Calculated properties

BeCN2(110) surface [I-42d], 8.1 Å film by HSEsol -> theoretical band gap 5.90 eV
TaCu2Zn3(110) surface [P4/mmm], 6.0 Å film by LDA -> theoretical band gap 0.00 eV
TiNi2Sn [Fm-3m], (110) surface, 4.3 Å film by r²SCAN+rVV10 -> theoretical band gap 0.00 eV [experimental value: bulk TiNi2Sn (Heusler, Fm-3m): band gap 0 eV (a metal, no gap)]
Pd2AgCuIn(11-20) surface [R3m], 8.7 Å film by r²SCAN+rVV10 -> theoretical band gap 0.00 eV
PtCu6(11-20) surface [R-3], 10.2 Å film by HSE06 -> theoretical band gap 0.00 eV
Ta5Ga3 [I4/mcm] by HSE12s -> theoretical band gap 0.00 eV
MnAlSi [I4mm] by HSE06+SOC -> theoretical band gap 2.06 eV
Fe2CoPtB2 [Fmm2], (110) surface, 5.5 Å film by HSE06 -> theoretical band gap 0.00 eV
MgTiO3 [P-1], (001) surface, 10.1 Å film by HSE06 -> theoretical band gap 5.27 eV [experimental value: bulk MgTiO3 (R-3): band gap 3.7 eV (298 K)]
SiSTe [P21/c] by MS0 -> theoretical band gap 2.37 eV
BaBi2O4 [R-3m], two-dimensional structure, 2 layers by HSE06+D3 -> theoretical band gap 3.31 eV
PtSbSe [Pmn21], (010) surface, 5.2 Å film by HSE06 -> theoretical band gap 0.00 eV
Ba2Pt3Zn6 [P-62m], (10-10) surface, 13.5 Å film by HISS -> theoretical band gap 0.00 eV
ScCuSnSe2Te [Cmcm] by HSE06 -> theoretical band gap 0.38 eV
Ta2Nb9 [C2/m], (001) surface, 12.4 Å film by HSE06 -> theoretical band gap 0.00 eV
HfTaMn2 [P4/mmm] by PBEsol+DMFT -> theoretical band gap 0.00 eV
NbNiAs, (100) slab, about 9 Å thick, with Sb for the outermost As by HSE06 -> theoretical band gap 0.00 eV
SrPb2O2Cl2 [C2/m] by LDA -> theoretical band gap 2.33 eV
MgHg2Se3(100) surface [Imm2], 10.8 Å film by HSEsol -> theoretical band gap 1.72 eV
NaYSSe(11-20) surface [R3m], 8.0 Å film by HSE06 -> theoretical band gap 3.19 eV
InAl2B2As5(11-20) surface [R3m], 7.6 Å film by HSE06 -> theoretical band gap 1.42 eV
KNaGdTaO5(100) surface [P4/nmm], 5.6 Å film by HISS -> theoretical band gap 4.85 eV
Lu2ZrO5, (001) slab, about 11 Å thick (on the ordered crystal's own axes), with La for the outermost Lu by HSE12s+SOC -> theoretical band gap 3.27 eV
zinc-blende SiGe by HSE12s -> theoretical band gap 1.08 eV [experimental value: Si0.5Ge0.5 (alloy, amorphous): optical gap 1.45 eV (film, hydrogenated a-Si,Ge:H, about 50 at.% Ge, glow discharge, Tauc plot)]
Ba2Se3(010) surface [P-1], 14.7 Å film by HSE06 -> theoretical band gap 2.34 eV
RbGdTe4(100) surface [P4/nbm], 6.8 Å film by PBEsol -> theoretical band gap 0.79 eV
Nb4MoNi [P4/mmm] by vdW-DF-C09 -> theoretical band gap 0.00 eV
SiS2 [P4_2/nmc] by HSE06+D3(BJ) -> theoretical band gap 2.60 eV
Ru3IrS8 [R-3] by r2SCAN -> theoretical band gap 0.00 eV
Sn3Sb6Te11Se [Cm] by r²SCAN0 -> theoretical band gap 1.33 eV
Ag2GaBO4 [I-4], (100) surface, 12.1 Å film by r2SCAN -> theoretical band gap 1.04 eV
pyrite-type RuS2 by LDA -> theoretical band gap 0.48 eV [experimental value: band gap 1.3 eV]